Calculated properties

When ScAu₅ (P6̄2m, hexagonal) is calculated with DFT (LDA), the density of electronic states g(E) within roughly 0.4 eV on either side of the Fermi level is 0.503 states/eV per atom.
When the point defect Mg_{Sc} in Sc₂RuNi (Fm3̄m, cubic) (1 in 16) is calculated with DFT-PBEsol, the density of electronic states g(E) within roughly 0.4 eV on either side of the Fermi level is 0.436 states/eV per atom.